Simulation summary

amorphous InGaZnO4 (cooled at 3 K/ps), O atom (bonded to 3 In and 1 Zn; 3.26 Å from the defect) at interstitial H (charge -1; as a hydroxyl; nearest metals Ga at 2.4 Å, Zn at 2.6 Å, Ga at 2.6 Å, In at 2.7 Å and In at 2.9 Å) / HSE06 on r2SCAN geometries (remark: such values missed their lab check; a learned potential made the glass; metals trap two of the electrons, and in HSE06 such forms are almost never as stable as charge +1; includes a lasting rearrangement of the glass) / C_Q(¹⁷O): -1.96 MHz